Calculated properties

Formula & Symmetry & Case & Theory & Remark & Total magnetic moment per atom [Bohr magnetons per atom] \\
\hline
paramelaconite (Cu4O3) & - & - & hybrid DFT (HSE06) & - & 0.3 \\
Na3MnH6 & R-3, No. 148 & (11-20) in-plane biaxial strain of -2.4% & PBEsol+SOC & - & 0.2 \\
MnPt5 & Cmmm, No. 65 & (010) in-plane biaxial strain of +2% & DFT-PBEsol & - & 0.7 \\
Pb2Fe2OS2F2 & I4/mmm, No. 139 & (001) in-plane biaxial strain of -2% & DFT (r2SCAN) & - & 0.9 \\
Sr2AgAuCo2Si4 & C222, No. 21 & - & r2SCAN+rVV10 & - & 0.3 \\
Au3Co2NiO6 & C2/m, No. 12 & - & DFT (r2SCAN) & not the ground state & 0.1 \\
MnFe2Pd & I4/mmm, No. 139 & - & OFR2 & not the ground state & 2.3 \\
YMnFeSi2 & I-4m2, No. 119 & - & optB86b-vdW+U & - & 0.5 \\